| Formula | Space group | System | Functional | Result | expt. |
|---|---|---|---|---|---|
| MnP-type FeP | Pnma | - | PBEsol | maximum site-projected spin moment 0.632 μ_B | ordered moment 0.37 μB (for Fe, 4.2 K, Fe II site) |
| CoO4Pt2Zn | P2/m, #10 | biaxial ε∥ = -1%, (100) plane | PET-MAD-S 1.6 (machine-learned potential) | strain energy Es 2.982 meV per atom; mean in-plane normal stress in the tension-positive convention -4.370 GPa | - |